Compound  Space group  Case  Functional  Remark  Result
Mo2SeTe3  P3m1  -  rVV10  without LO-TO splitting  highest zone-center phonon frequency 295 cm⁻¹
TaNb3As2P2  Cm  -0.8% uniaxial strain along [010]  GGA-PBE  without LO-TO splitting  highest zone-center phonon frequency 379 cm⁻¹
Si7C  P-43m  -  GGA-PBE  -  formation energy 0.17 eV per atom
V2HfCN2  P3m1  -  PET-OMAD-S (machine-learned potential)  -  lowest optical phonon at the zone centre (negative if imaginary) 129.7 cm⁻¹
TaTe2  R-3m  -  DFT-LDA  -  lowest optical phonon at the zone centre (negative if imaginary) 111.7 cm⁻¹
Al3Ti3C4  P3m1  -  GGA-PBE  -  density of states within about 0.2 eV of the Fermi level 0.524 states/eV per atom
Sr2TiTaO6  P4/mmm  +0.75% biaxial strain in the (001) plane  GGA-PBEsol  -  density of states within about 0.2 eV of the Fermi level 0.205 states/eV per atom; energy relative to the unstrained cell 1.644 meV/atom; mean in-plane stress, positive in tension 3.097 GPa
GeSiC2  P3m1  -1% biaxial strain in the (0001) plane  GFN1-xTB (tight binding)  -  volume 11.6 Å³ per atom
Mn2FeZnC  P4/mmm  +1.6% uniaxial strain along [001]  GGA-PBE  -  lattice constant a 3.861 Å; lattice constant c 3.815 Å; density 7.099 g/cm³; mean distance to the nearest neighbour 2.078 Å; shortest distance from C to its first shell of neighbours 1.907 Å; longest distance from C to its first shell of neighbours 1.930 Å
ZrHf2C2N  P3m1  -  MACE-MPA-0 (machine-learned potential)  -  formation energy -1.30 eV per atom
CdSiSeTe2  R3m  -1.2% biaxial strain in the (0001) plane  DFT-LDA  -  energy relative to the unstrained cell 2.380 meV/atom; mean in-plane stress, positive in tension -1.369 GPa
GeSi5C6  P3m1  -  HSE06@PBE  -  theoretical smallest direct gap 4.131 eV
In4P2NSb  R3m  +1% biaxial strain in the (0001) plane  PET-OMat-S (machine-learned potential)  -  energy relative to the unstrained cell 1.570 meV/atom; mean in-plane stress, positive in tension 0.947 GPa
ScPdSn  F-43m  -  MACE-MPA-0 (machine-learned potential)  -  shear modulus (Hill average) 27.70 GPa; Young's modulus (Hill average) 74.22 GPa; elastic constant C11 105.5 GPa; elastic constant C12 63.14 GPa; elastic constant C44 33.17 GPa; Poisson's ratio (Hill average) 0.340
Sn4S5Se3  Cm  -  MACE-MPA-0 (machine-learned potential)  -  shear modulus (Hill average) 21.56 GPa; Young's modulus (Hill average) 53.53 GPa
ScInGaN3  P3m1  -1.6% biaxial strain in the (10-10) plane  GGA-PBEsol  -  energy relative to the unstrained cell 7.701 meV/atom; mean in-plane stress, positive in tension -6.791 GPa